| Formula | Symmetry | Method | Result |
|---|---|---|---|
| Bi1 Cu1 I1 O6 | C2/c | r2SCAN shifted to the HSE06 gap | energy at which direct absorption first reaches 1 per micrometre 3.18 eV; theoretical onset energy in excess of the band gap Eg 0.23 eV; energy at which direct absorption first reaches 10 per micrometre 3.18 eV; direct contribution to the absorption coefficient at 589 nm 0.00 per μm; maximum theoretical PV efficiency for a 0.5-micrometer-thick absorber (direct absorption only) 1.7 % |
| Li2PbNpSe4 (lithium lead neptunium selenide) | P2/m | r²SCAN | magnitude of the Np spin magnetic moment with spin-orbit coupling 2.92 Bohr magnetons |
| SrFePuO5 | C2/c | r2SCAN+U | NN Fe–O separation 1.88 Å; NN Pu–O separation 2.10 Å; NN Sr–O separation 2.45 Å |
| K3La2NpS6 (potassium lanthanum neptunium sulfide) | C2/m | HSE | theoretical VBM–CBM gap 2.09 eV |